DFT results

formula, space group, system, theory, result
HfTi4N5, R-3m, -2% biaxial strain in the (0001) plane, GFN1-xTB (tight binding), strain energy 9.315 meV/atom; mean in-plane stress (negative in compression) -9.225 GPa
rhombohedral BiSbS3, No. 160, "+3% strain along the [1-100] axis, no transverse cell relaxation", PBE+D3(BJ), strain energy 6.013 meV/atom; uniaxial normal stress (compression negative) 2.722 GPa
monoclinic ordered Al0.25Ga0.75N, No. 8, +3% shear deformation between [001] and [010], DFT-LDA, strain energy 3.544 meV/atom; shear stress τ 3.476 GPa
orthorhombic Ru2NiAl3, No. 65, -0.75% (001) biaxial strain, SevenNet-l3i5 (machine-learned potential), strain energy 1.286 meV/atom; mean in-plane stress (negative in compression) -2.061 GPa
orthorhombic KLaSn2O6, No. 38, +2% (010) biaxial strain, PET-OMat-S (machine-learned potential), strain energy 8.771 meV/atom; mean in-plane stress (negative in compression) 4.736 GPa
rock-salt CsCl, No. 225, "+1% strain along the [111] axis, no transverse cell relaxation", DFT (PBEsol), strain energy 0.151 meV/atom; uniaxial normal stress (compression negative) 0.197 GPa
monoclinic Co3NiSi4, No. 4, +4.5% (100) biaxial strain, DFT (PBE), strain energy 43.92 meV/atom; mean in-plane stress (negative in compression) 13.23 GPa
InGaSSe, R3m, -0.8% biaxial strain in the (0001) plane, MACE-MPA-0+D3(BJ) (machine-learned potential), strain energy 1.143 meV/atom; mean in-plane stress (negative in compression) -0.887 GPa
orthorhombic Ti2Pt2GeSi, No. 31, +0.5% strain applied along the [010] axis, DFT (PBEsol), strain energy 0.192 meV/atom; uniaxial normal stress (compression negative) 0.964 GPa
orthorhombic W2MoSi6, No. 21, -1.6% (100) biaxial strain, r2SCAN meta-GGA, strain energy 12.35 meV/atom; mean in-plane stress (negative in compression) -9.443 GPa
phenacite-type Ge3N4, -, "biaxially strained by +3% in the (0001) plane, cell otherwise fixed", DFT (PBEsol), strain energy 29.59 meV/atom; mean in-plane stress (negative in compression) 12.01 GPa
willemite-II Si3N4, No. 220, +1% (001) biaxial strain, DFT (PBEsol), strain energy 2.129 meV/atom; mean in-plane stress (negative in compression) 3.578 GPa
rhombohedral ordered InP0.75As0.25, No. 160, +1.12% shear deformation between [1-100] and [0001], GFN1-xTB (tight binding), strain energy 0.201 meV/atom; shear stress τ 0.214 GPa
RbKTiCl6, F-43m, "+1% uniaxial strain along [001], other dimensions held", PET-OMAD-S (machine-learned potential), strain energy 0.172 meV/atom; uniaxial normal stress (compression negative) 0.206 GPa
tetragonal BaSrTi2O6, No. 99, -1.6% strain applied along the [110] axis, PET-MAD-S 1.6+D3(BJ) (machine-learned potential), strain energy 2.816 meV/atom; uniaxial normal stress (compression negative) -4.627 GPa
trigonal CdZn5S5Se, No. 156, -1% (11-20) biaxial strain, Stillinger-Weber (force field), strain energy 1.842 meV/atom; mean in-plane stress (negative in compression) -1.428 GPa
Mg3Zn2S5, Immm, "-3% uniaxial strain along [010], other dimensions held", DFT (PBEsol), strain energy 8.583 meV/atom; uniaxial normal stress (compression negative) -5.613 GPa
monoclinic Li2Ga2Se3S, No. 8, -1% (001) biaxial strain, PET-MAD-S 1.6 (machine-learned potential), strain energy 0.812 meV/atom; mean in-plane stress (negative in compression) -0.581 GPa
tetragonal ordered Zn0.5Cd0.5Te, No. 115, "biaxially strained by +3.6% in the (001) plane, cell otherwise fixed", DFT-LDA, strain energy 23.23 meV/atom; mean in-plane stress (negative in compression) 3.348 GPa
LuNi2 Laves phase, -, +1.6% strain applied along the [001] axis, PET-OMAD-S (machine-learned potential), strain energy 1.308 meV/atom; uniaxial normal stress (compression negative) 1.849 GPa
tetragonal Hf3VCN3, No. 107, +0.5% (001) biaxial strain, PET-OMat-S (machine-learned potential), strain energy 0.972 meV/atom; mean in-plane stress (negative in compression) 2.709 GPa
tetragonal NiCuAl2, No. 123, +1.2% (001) biaxial strain, MACE-MPA-0 (machine-learned potential), strain energy 0.943 meV/atom; mean in-plane stress (negative in compression) 1.035 GPa
Mo3WS5Se3, P3m1, "+1.6% biaxial strain in the (0001) plane, other dimensions held", PBE+D3(BJ), strain energy 7.179 meV/atom; mean in-plane stress (negative in compression) 4.021 GPa
orthorhombic Hf2TiNb4N7, No. 44, +3.38% shear deformation between [100] and [001], PET-MAD-S 1.6 (machine-learned potential), strain energy 7.645 meV/atom; shear stress τ 6.646 GPa